compound & space group & system & method & remark & emission bandwidth at 0 K for electron capture by a center of charge +1 [eV] & luminescence band width at 0 K for capture of a hole by the defect with charge 0 [eV] \\
\hline
alpha-aluminum oxide & #167 & yttrium–vacancy complex ($\mathrm{Y_{Al}}$–$\mathrm{V_{O}}$), total magnetization (μB): 1 for q = +1, 0 for q = 0 & DD-r²SCAN & such values missed their lab check & 0.76 & 0.78 \\